DFT results

With r2SCAN, we obtain for substitutional hafnium on the cobalt site in L12-ordered CoPt3 (substitution level 1/8) a substitution energy of -3.72 eV.
Calculations on Ce substituting for Nb in β-Nb2C (P-31m) (1 in 18) with r²SCAN+SOC (remark: doubtful: it includes the strain energy of another functional's geometry) yield a substitution energy of 2.50 eV.
Calculations on substitutional phosphorus on the carbon site in C1 N3 Nb3 Ti1 (Pm-3m, cubic) (substitution level 1/4) with AM05 (remark: doubtful: it includes the strain energy of another functional's geometry) yield a substitution energy of 2.18 eV.
With TM, we obtain for substitutional tellurium on the sulfur site (site 2 of 2) in Cd2 S3 Se1 Zn2 (Fmm2, orthorhombic) (substitution level 1/12) (remark: doubtful: it includes the strain energy of another functional's geometry) a substitution energy of 0.97 eV.
Calculations on Cd substituting for Ag (next to 8 Ag and 4 Sn) in Ag7In2Ga2Sn (Cmmm) (1 in 14) with PET-MAD-S 1.6 (machine-learned potential) yield a substitution energy of -0.01 eV.
Calculations on substitutional niobium on the hafnium site in Hf1 S3 (P21/m, monoclinic) (substitution level 1/12) with rev-vdW-DF2 (remark: doubtful) yield a substitution energy of 1.88 eV.
With HSE06, we obtain for substitutional aluminum on the iron site in Fe1 Ir1 V6 (Pm-3, cubic) (substitution level 1/4) (remark: doubtful: it includes the strain energy of another functional's geometry) a substitution energy of -1.44 eV.
With r2SCAN, we obtain for substitutional arsenic on the phosphorus site in lacroixite (NaAlPO4F) (substitution level 1/4) a substitution energy of 4.00 eV.
Calculations on In substituting for Mg (13-fold site) in Mg6RhAg (C2/m) (1 in 24) with PET-OMat-S (machine-learned potential) yield a substitution energy of 0.01 eV.
Calculations on substitutional chromium on the tungsten site (3-fold site) in Al1 C2 Nb2 W1 (P3m1, trigonal) (substitution level 1/8) with PBEsol (remark: doubtful: the cells may differ in a second way, such as a distortion that only some of them made, so their differences needn't come from the stated change) yield a substitution energy of -0.07 eV.
With AM05, we obtain for substitutional gallium on the boron site in B2 Nb3 (P4/mbm, tetragonal) (substitution level 1/12) (remark: doubtful: it includes the strain energy of another functional's geometry) a substitution energy of 1.72 eV.
Calculations on substitutional lead on the silver site in Ag1 Pd5 Si1 (P4/mmm, tetragonal) (substitution level 1/4) with HSE06 yield a substitution energy of -1.45 eV.
With HSE06+D3(BJ), we obtain for substitutional selenium on the tellurium site (next to 3 Sb) in Bi1 Sb3 Te3 (C2/m, monoclinic) (substitution level 1/18) a substitution energy of -0.10 eV.
With BEEF-vdW, we obtain for substitutional iodine on the selenium site in Hf5 Se4 (I4/m, tetragonal) (substitution level 1/12) (remark: doubtful: it includes the strain energy of another functional's geometry) a substitution energy of 1.68 eV.
Calculations on substitutional selenium on the phosphorus site in Ni1 P2 Y1 (I-4m2, tetragonal) (substitution level 1/18) with GAM yield a substitution energy of 0.54 eV.
With LDA, we obtain for substitutional zinc on the aluminum site (next to 4 Al, 2 Nb and 6 Ti) in Al3 Nb1 Ti2 (Cmmm, orthorhombic) (substitution level 1/18) (remark: doubtful: it includes the strain energy of another functional's geometry) a substitution energy of 0.41 eV.
With r2SCAN, we obtain for substitutional fluorine on the oxygen site (next to 2 Pt and 1 Ti) in O4 Pt1 Ti1 (I41md, tetragonal) (substitution level 1/24) a substitution energy of -0.05 eV.
Calculations on substitutional lead on the indium site (site 5 of 7) in In7 P6 Sb1 (Cm, monoclinic) (substitution level 1/21) with AM05 (remark: doubtful: it includes the strain energy of another functional's geometry) yield a substitution energy of 1.24 eV.
Calculations on Sb substituting for Si in EuPt2Si2 (C2/m) (1 in 12) with PBEsol yield a substitution energy of 0.87 eV.
With optB86b-vdW, we obtain for substitutional tellurium on the tantalum site (site 2 of 2) in 6R-TaS2 (R3m, rhombohedral) (substitution level 1/8) (remark: doubtful: it includes the strain energy of another functional's geometry) a substitution energy of 4.91 eV.
With rev-vdW-DF2, we obtain for substitutional bromine on the selenium site in Nb5 Se4 (I4/m, tetragonal) (substitution level 1/12) (remark: doubtful: it includes the strain energy of another functional's geometry) a substitution energy of 1.22 eV.
With HSE06, we obtain for Lu substituting for Y in Y2Si2O7 (P21/m) (1 in 8) (remark: doubtful: it includes the strain energy of another functional's geometry) a substitution energy of 0.29 eV.
Calculations on substitutional zirconium on the vanadium site in Ge1 Si1 Ti2 V2 (P4mm, tetragonal) (substitution level 1/8) with r2SCAN yield a substitution energy of 0.95 eV.
With HSE06, we obtain for In substituting for Pd in K2PdF3Cl (Amm2) (1 in 4) a substitution energy of -1.66 eV.
With r2SCAN, we obtain for substitutional aluminum on the lead site in Ca1 Pb4 S5 (I4/m, tetragonal) (substitution level 1/12) a substitution energy of 0.45 eV.
Calculations on substitutional phosphorus on the antimony site (site 2 of 3) in As1 Ga3 In1 Sb3 (Pm, monoclinic) (substitution level 1/12) with HSE06 yield a substitution energy of -0.58 eV.
With MACE-MPA-0+D3(BJ) (machine-learned potential), we obtain for substitutional tin on the germanium site in Ge1 S2 (P42/nmc, tetragonal) (substitution level 1/8) a substitution energy of -0.13 eV.
With SevenNet-l3i5 (machine-learned potential), we obtain for substitutional lanthanum on the calcium site in Ba3 Ca1 Pd1 (R-3m, rhombohedral) (substitution level 1/7) a substitution energy of 0.59 eV.
Calculations on substitutional scandium on the niobium site in Nb1 Ta2 W5 (P-4m2, tetragonal) (substitution level 1/4) with PET-OMat-S (machine-learned potential) yield a substitution energy of 0.95 eV.
Calculations on substitutional tellurium on the selenium site (site 1 of 7) in a sheet of Ga6 In2 S1 Se7 (substitution level 1/14) with HSE06 yield a substitution energy of 0.53 eV.
With r²SCAN+D3(BJ)-ATM, we obtain for F substituting for N (next to 2 Hf and 4 Sc) in Sc5Hf3N8 (R-3m) (1 in 16) (remark: doubtful: it includes the strain energy of another functional's geometry) a substitution energy of 0.36 eV.
With PBEsol, we obtain for Ge substituting for Pt in Pt2CuAl (P4/mmm) (1 in 16) a substitution energy of 1.83 eV.